crystal & system & functional & remark & core-level C 1s binding energy (from the vacuum level of the adsorbate-free surface, calibrated to one measured line) [eV] \\
\hline
low-cristobalite SiO2 (101) facet terminated by single silanols at 4.9/nm² & C atom (in a molecule with no bond to the surface; bonded to N and 3 C; one of 2 alike) of intact adsorbed SiH2(NHtBu)2, 0.61 nm⁻² coverage & r²SCAN ΔSCF on r²SCAN+rVV10 geometries & its lab check passed, but had no case like this & 291.78 \\